Calculated properties

DFT (LDA) run on MnFe2Al3 (space group Cmmm), on the lattice of MnFe2Ga3 finished: calculated bandgap energy = 0.00 eV
DFT-HSE06 run on stannite HgCu2GeTe4 (space group No. 121) finished: calculated bandgap energy = 0.44 eV
DFT-HSE06 run on In3NPAs (space group No. 156), P = 2 GPa finished: calculated bandgap energy = 0.00 eV
HISS run on TiAg2BaF8 (space group No. 10), P = 8 GPa finished: calculated bandgap energy = 4.12 eV
DFT-HSE06 run on Ga3Os (space group No. 136), ε_biax = -2.4% in the (001) plane finished: calculated bandgap energy = 1.16 eV
DD-RSH-CAM run on hexagonal zinc(II) selenide finished: calculated bandgap energy = 3.07 eV [measured: band gap 2.8 eV (wurtzite, 300 K, direct)]
HSEsol run on PtCaAs (space group No. 187) finished: calculated bandgap energy = 0.00 eV [measured: PtCaAs (I41md): band gap 0 eV (a metal, no gap)]
DD-RSH-CAM run on Cu2ZnCdV2O8 (space group C2/m), +4.5% biaxial strain in the (001) plane finished: calculated bandgap energy = 4.00 eV